Formula & System & Theory & Remark & Activation barrier from the adsorbed reactant [eV] \\
\hline
the reaction RuOF3* → RuOF2* + F* on Ru(0001) & - & r²SCAN+rVV10//rev-vdW-DF2 & the same calculation in rev-vdW-DF2 missed its lab check & 0.49 \\
reaction Mo((CH3)3CN)2(N(CH3)2)2* → Mo((CH3)3CN)2(CH3NCH2)(N(CH3)2)* + H* on Mo(110) precovered with 9.1 O per nm² & supercell area of 1.75 nm² & rev-vdW-DF2 & this method missed its lab check on clean surfaces' barriers; the layer rearranges into a higher form than its reference, and a lower one may exist; the barrier may be too high, as the path starts above the reactants' lowest state & 0.59 \\